crystal; system; theory; remark; zero-point energy of the transition state minus that of the reactant state, with hydrogen [eV]; ZPE correction to the forward barrier (D) [eV]; zero-point vibrational energy correction to the reverse activation barrier, ordinary hydrogen (¹H) [eV]; change in reverse barrier height due to zero-point energy, D case [eV]; zero-point energy of the products minus that of the reactants, with hydrogen [eV]; change in reaction energy due to zero-point energy, deuterated [eV]
an O vacancy near the interface of amorphous Al2O3 on β-Ga2O3(-201); 1.1 Å into the amorphous Al2O3 from interface 1, total charge 0, reaction: the O vacancy + H2 → 2 H on its cations; r2SCAN; "one path at one site in one model; only H's modes are counted; not checked against measurements"; -0.050; -0.036; -0.033; -0.024; -0.017; -0.012
V_O defect in the interface region of a-ZrO2 on a-SiO2; 5.6 Å into the amorphous ZrO2 from interface 1, total charge +1, reaction: H in the O vacancy → the vacancy + H on a nearby anion; r2SCAN; "one path at one site in one model; the products have a lower arrangement; only H's modes are counted; not checked against measurements"; -0.055; -0.039; -0.143; -0.101; 0.089; 0.063